DFT results

Ga2Al3B3N8 [P-6m2] | v2-sregTM | me*: 0.79 m_0
Ba4SbI5 [Immm], on the lattice of Ba4AsI5 | GGA-PBEsol | me*: 0.38 m_0
zinc oxide (ZnO) [P3m1], +3.6% biaxial strain in the (0001) plane | BLYP | me*: 0.14 m_0 [experiment: unstrained ZnO (phase not stated): electron mass 0.24 m_e (single crystal, bare mass, magnetic field perpendicular to c, cyclotron resonance)]
CSe2 [Pnma] | MVS | me*: 1.29 m_0
Mn2RuC6As6 [P-31m] | GGA-PBEsol (remark: not the ground state; doubtful: the gap is so narrow that the bands may be inverted) | me*: 0.53 m_0
alpha-carbon tetrafluoride [C2/c] | LDA | me*: 1.52 m_0
K2SiAsP [Ima2] | AM05 | me*: 0.75 m_0
orthorhombic mercuric oxide | v2-sregTM | me*: 1.23 m_0
C3H3N7S3 [P-1], at 3 GPa | r2SCAN+rVV10 (remark: doubtful) | me*: 0.87 m_0
strontium nickelate (SrNiO3) [P6_3mc], -0.75% biaxial strain in the (11-20) plane | WC (remark: doubtful) | me*: 1.51 m_0
cesium hexabromotantalate(V) (CsTaBr6) [C2/m] | GGA-PBEsol | me*: 1.22 m_0
SrTiPb2O6 [P4mm] | r²SCAN | me*: 0.29 m_0
NaZn2AlSe4 [I-42m] | vdW-DF | me*: 0.15 m_0
Bi4Se7S [Cm], -2.4% uniaxial strain along [010] | r2SCAN+D3(BJ) | me*: 0.24 m_0
GaBPAs [R3m] | LDA | me*: 0.30 m_0
NaCuS [P6_3/mmc] | BLYP | me*: 0.15 m_0
HgIn4P4Se [R3m] | TPSS | me*: 0.04 m_0
Y3Sc2Ga2N7 [I4/mmm] | r²SCAN | me*: 0.25 m_0
Ba2MnP2O8 [C2/m], +1.6% biaxial strain in the (001) plane, other dimensions held | HSE | me*: 0.86 m_0
Ga2Si2S5O [Cm] | PBEsol+D3(BJ) | me*: 0.53 m_0
BTe3O3F15 [P6_3/m], -3% biaxial strain in the (0001) plane | r²SCAN | me*: 1.09 m_0
carbon dioxide (CO2) [P4_2/mnm], at 0.5 GPa | r2SCAN+D3(BJ) | me*: 0.71 m_0
C12H6S6 [C2/c], on the lattice of C12H6Se6 | HSE06+D3(BJ) | me*: 1.75 m_0
TiGeO4 [I4_1/amd], on the lattice of ZrGeO4 | r²SCAN | me*: 2.77 m_0
K3Mg2F7 [I4/mmm], -3% biaxial strain in the (001) plane | HLE17 | me*: 0.65 m_0
Sc3Ga2Al3P8 [Cmm2], +0.8% biaxial strain in the (001) plane | GGA-PBEsol | me*: 0.35 m_0
C10H2Cl2O2S2 [C2/c] | vdW-DF3-opt2 | me*: 3.73 m_0
Mo3S4Se2 [Cm] | GFN1-xTB (tight binding) (remark: doubtful: it relaxed to a cell whose proportions differ from the given one's by over 8%) | me*: 0.89 m_0
Na5H4F [R-3m], +1% biaxial strain in the (0001) plane, other dimensions held | vdW-DF | me*: 0.54 m_0
MgWN2 [P6_3/mmc], +2% biaxial strain in the (0001) plane, other dimensions held | GGA-PBEsol (remark: doubtful: two programs disagree under PBEsol) | me*: 0.44 m_0
Mg2BeCd3S6 [P3m1] | GLLB-SC | me*: 0.29 m_0
barium titanate (BaTiO3) [P3m1] | LAK | me*: 1.73 m_0 [experiment: BaTiO3 (P4mm): electron mass 6.5 m_e]